Q: What does PBEsol give for the (001) surface of InCdBr3 in Pnma (15.1 Å film)?
A: The surface energy is 0.08 J m-2.

Q: What does PBEsol give for the Ba8Ca(100) surface in I4/mmm (film thickness 12.8 Å)?
A: The surface energy is 0.44 J m-2.

Task: estimate the PET-OMat-S (machine-learned potential) result for neutral Ni_Sb in Zr3Ti3NiSb2 in P31m (supercell size: 27 atoms, reference: pure elements).
Answer: defect formation enthalpy ΔH_f 1.83 eV

Q: What does rev-vdW-DF2 give for Hf3ZrSe8 in R-3m?
A: The average volume per atom is 25.7 Å3/atom.

Task: estimate the HSE06 result for Ge_P (site 1 of 2) in sodium yttrium pyrophosphate in P2_1 (1-in-8 replacement).
Answer: theoretical maximum gap around the Fermi energy 4.866 eV, theoretical E_LUMO − E_HOMO 1.860 eV, net spin magnetic moment per cell 1 μ_B and max. atomic spin moment m_s 0.688 μ_B

Task: estimate the PBEsol result for Li4Ag3 in I4/mmm (remark: doubtful: it relaxed to a cell whose proportions differ from the given one's by over 8%).
Answer: average volume per atom 15.3 Å3/atom

Q: What does HSE06+D3(BJ) give for neutral Va_O (site 1 of 3) in trivanadium heptoxide in Pmmn (40-atom simulation cell, O-rich chemical potentials) (remark: doubtful: it includes the strain energy of another functional's geometry)?
A: The defect formation enthalpy ΔH_f is 2.84 eV.

Q: What does r²SCAN+SOC give for Sc3As2Te in P6_3/mmc?
A: The near-Fermi-level density of states (DOS, window half-width ≈ 0.4 eV) is 0.299 states/eV per atom.